First-principles data

## NiAl (Pm-3m), under a constant hydrostatic tension of 2 GPa, in shear on (110) along [001], other stresses relaxed, stress and strain counted from the hydrostatic state
r2SCAN meta-GGA results
strain enthalpy (at 1.4% shear strain): 0.9 meV/atom
strain enthalpy (at 3.5% shear strain): 5.7 meV/atom
strain enthalpy (at 7% shear strain): 22.8 meV/atom
strain enthalpy (at 10.5% shear strain): 50.4 meV/atom
strain enthalpy (at 14% shear strain): 86.3 meV/atom
strain enthalpy (at 17.5% shear strain): 128.4 meV/atom

## ZnO (P6$_3$mc), wurtzite structure, under a constant hydrostatic tension of 2 GPa, in tension along [0001], other stresses relaxed, stress and strain counted from the hydrostatic state
r2SCAN meta-GGA results
strain enthalpy (at 15% tensile strain): 139.1 meV/atom
strain enthalpy (at 15.6% tensile strain): 149.7 meV/atom
strain enthalpy (at 16.2% tensile strain): 160.8 meV/atom
strain enthalpy (at 17.5% tensile strain): 179.1 meV/atom

## PtAl$_2$ (Fm$\bar{3}$m), fluorite-type structure, under a constant hydrostatic pressure of 8 GPa, in tension along [111], other stresses relaxed, stress and strain counted from the hydrostatic state
r2SCAN meta-GGA results
strain enthalpy (at 1% tensile strain): 0.7 meV/atom
strain enthalpy (at 2.5% tensile strain): 4.2 meV/atom
strain enthalpy (at 5% tensile strain): 16.1 meV/atom
strain enthalpy (at 7.5% tensile strain): 35.2 meV/atom

## RuSi (Pm-3m), under a constant hydrostatic tension of 2 GPa, in shear on (110) along [001], other stresses relaxed, stress and strain counted from the hydrostatic state
r2SCAN meta-GGA results
remark: past the first instability in r2SCAN
strain enthalpy (at 14% shear strain): 65.5 meV/atom
strain enthalpy (at 17.5% shear strain): 101.4 meV/atom
strain enthalpy (at 21% shear strain): 141.5 meV/atom
strain enthalpy (at 24.5% shear strain): 183.4 meV/atom
strain enthalpy (at 28% shear strain): 225.6 meV/atom
strain enthalpy (at 31.5% shear strain): 267.5 meV/atom